First-principles data

| crystal | symmetry | system | functional | remark | result |
|---|---|---|---|---|---|
| Mn-Fe-Al compound MnFeAl2 | I-4m2, No. 119 | (100) facet, 5.4 Å slab | hybrid DFT (HSE06) | - | electronic DOS in a window of about ±0.2 eV centered on the Fermi energy 0.192 states/eV per atom; spin polarization ratio near the Fermi energy 2.36 %; largest local magnetic moment (spin contribution) 4.043 Bohr magnetons |
| TaW2S6 | Cm | sheet, 2 layers | r²SCAN+rVV10+SOC | - | electronic DOS in a window of about ±0.2 eV centered on the Fermi energy 0.263 states/eV per atom |
| Hf2VN3 (hafnium vanadium nitride) | P-3m1, No. 164 | (10-10) facet, 10.8 Å slab | DFT (r2SCAN) | doubtful | electronic DOS in a window of about ±0.2 eV centered on the Fermi energy 0.431 states/eV per atom |
| Hf6Sn2Ge (hafnium tin germanide) | P-62m, No. 189 | (10-10) facet, 13.1 Å slab | SG4 | - | electronic DOS in a window of about ±0.2 eV centered on the Fermi energy 0.841 states/eV per atom |
| CuZn2Al | I4/mmm | (100) surface, 3.8 Å film | v2-sregTM | - | electronic DOS in a window of about ±0.2 eV centered on the Fermi energy 0.506 states/eV per atom |
| Pt2Cu5 | C2/c | (001) surface, 13.6 Å film | DFT (r2SCAN) | - | electronic DOS in a window of about ±0.2 eV centered on the Fermi energy 0.375 states/eV per atom |
| Y2Nb2C3 (yttrium niobium carbide) | C2/m, No. 12 | (110) facet, 9.7 Å slab | DFT (r2SCAN) | - | electronic DOS in a window of about ±0.2 eV centered on the Fermi energy 0.468 states/eV per atom |
| Mg-Zr-Zn compound MgZrZn2 | P4/mmm, No. 123 | - | r²SCAN+SOC | - | electronic DOS in a window of about ±0.2 eV centered on the Fermi energy 0.481 states/eV per atom; ⟨vF⟩ 5.455 10⁵ m/s |
| Nb-W-Mo compound NbWMo3 | I4mm, No. 107 | (100) facet, 11.1 Å slab | r²SCAN+SOC | - | electronic DOS in a window of about ±0.2 eV centered on the Fermi energy 0.836 states/eV per atom |
| Ni3C (nickel carbide) | P6_322, No. 182 | (11-20) facet, 11.3 Å slab | DFT (PBEsol) | - | electronic DOS in a window of about ±0.2 eV centered on the Fermi energy 0.710 states/eV per atom |
| WPt4 | I4/m | (110) surface, 4.4 Å film | optB86b-vdW | - | electronic DOS in a window of about ±0.2 eV centered on the Fermi energy 1.120 states/eV per atom |
| TiNiSi-type MnCoGe(010) slab | - | 7.4 Å slab | hybrid DFT (HSE06) | - | electronic DOS in a window of about ±0.2 eV centered on the Fermi energy 0.222 states/eV per atom; spin polarization ratio near the Fermi energy -3.60 %; largest local magnetic moment (spin contribution) 4.147 Bohr magnetons |